{"formula": "monoclinic FrSb₃F₁₀", "sg": "C2/m, #12", "xc": "r2SCAN+rVV10", "Sb s-orbital contribution to the top of the valence band [%]": 42}